compound, symmetry, system, theory, remark, result
diamond cubic silicon, -, "vacancy, M_tot = 0 μ_B at q = 0, M_tot = 1 μ_B at q = -1", HISS, the spin is unsure; a lower electronic state was found; such values missed their lab check, "vertical luminescence energy for conduction-band electron capture, initial defect charge 0 0.22 eV; vertical optical ionization energy, electron to the conduction band, initial charge state -1 0.69 eV; vertical emission energy for radiative hole capture at charge state -1 0.73 eV; vertical photoionization energy for hole emission from charge state 0 1.19 eV"
beta-silicon nitride, No. 176, "nitrogen interstitial, M_tot = 0 μ_B at q = +1, M_tot = 1 μ_B at q = 0", HISS, such values missed their lab check, "vertical luminescence energy for conduction-band electron capture, initial defect charge +1 3.85 eV; vertical optical ionization energy, electron to the conduction band, initial charge state 0 6.20 eV; vertical emission energy for radiative hole capture at charge state 0 0.42 eV; vertical photoionization energy for hole emission from charge state +1 2.78 eV"
wurtzite gallium nitride, -, "germanium-on-nitrogen substitution, M_tot = 2 μ_B at q = +1, M_tot = 1 μ_B at q = 0", r²SCAN, such energies were too low in their lab check, "vertical luminescence energy for conduction-band electron capture, initial defect charge +1 1.04 eV; vertical optical ionization energy, electron to the conduction band, initial charge state 0 1.99 eV; vertical emission energy for radiative hole capture at charge state 0 0.37 eV; vertical photoionization energy for hole emission from charge state +1 1.32 eV"
monoclinic hafnium oxide, -, "tantalum-on-hafnium substitution, M_tot = 1 μ_B at q = 0, M_tot = 2 μ_B at q = -1", HISS, the host also self-traps holes; such values missed their lab check, vertical emission energy for radiative hole capture at charge state -1 4.91 eV
monoclinic HZO (HfZrO₄), No. 7, "platinum-on-hafnium substitution, M_tot = 1 μ_B at q = -3, M_tot = 0 μ_B at q = -4", r²SCAN, it has rearranged away from the named sites; one charge is never the lowest (negative U); the host also self-traps holes; such energies were too low in their lab check, vertical emission energy for radiative hole capture at charge state -4 1.54 eV; vertical photoionization energy for hole emission from charge state -3 4.31 eV
monoclinic gallium oxide, -, "gallium vacancy, Ga sublattice position coordinated by 4 O atoms, mean separation 1.84 Å, total spin magnetization 1 μB (charge state -2), 0 μB (charge state -3), metastable state of the -2 defect", HSE, one charge is never the lowest (negative U); the host also self-traps holes; such energies were too low in their lab check, vertical emission energy for radiative hole capture at charge state -3 0.92 eV; vertical photoionization energy for hole emission from charge state -2 3.28 eV
alpha-quartz silica, -, "osmium-on-silicon substitution, total magnetic moment 2 μB for q = 0 and 3 μB for q = -1, metastable configuration at q = 0", HSE, a lower electronic state was found; such energies were too low in their lab check, "vertical luminescence energy for conduction-band electron capture, initial defect charge 0 1.81 eV; vertical optical ionization energy, electron to the conduction band, initial charge state -1 4.62 eV; vertical emission energy for radiative hole capture at charge state -1 3.20 eV; vertical photoionization energy for hole emission from charge state 0 6.01 eV"
bixbyite indium oxide, -, "bismuth-on-indium substitution, In site, CN = 6 (O), d_avg = 2.19 Å, M = 1 μB (q = +1), 0 μB (q = 0)", r²SCAN, the host also self-traps holes; such energies were too low in their lab check, vertical emission energy for radiative hole capture at charge state 0 0.49 eV
4H-silicon carbide, No. 186, "titanium at an interstitial site, M_tot = 0 μ_B at q = +4, M_tot = 1 μ_B at q = +3", HSE, an unsure charge correction; such energies were too low in their lab check, "vertical luminescence energy for conduction-band electron capture, initial defect charge +4 2.49 eV; vertical photoionization energy for hole emission from charge state +4 0.65 eV"
monoclinic IGZO (InGaZnO₄), No. 10, "fluorine at an interstitial site, ordered cations, spin moment of 3 μB in the +2 charge state and 2 μB in the +1 charge state, with the +1 state in a metastable geometry", DD-r2SCAN, the same atoms are lower as another defect; such values missed their lab check, "vertical luminescence energy for conduction-band electron capture, initial defect charge +2 1.91 eV; vertical photoionization energy for hole emission from charge state +2 2.17 eV"
m-zirconia, -, "tellurium-on-oxygen substitution, O sublattice position coordinated by 4 Zr atoms, mean separation 2.21 Å, total spin magnetization 1 μB (charge state +3), 0 μB (charge state +2), metastable state of the +2 defect", DD-r2SCAN, it has rearranged away from the named sites; one charge is never the lowest (negative U); the host also self-traps holes; such values missed their lab check, vertical emission energy for radiative hole capture at charge state +2 1.63 eV; vertical photoionization energy for hole emission from charge state +3 4.17 eV
wurtzite AlN, P63mc, "Hg on Al's site, net spin 2 μB at charge +1 and 1 μB at charge 0", r²SCAN, such energies were too low in their lab check, "vertical luminescence energy for conduction-band electron capture, initial defect charge +1 4.25 eV; vertical photoionization energy for hole emission from charge state +1 0.65 eV"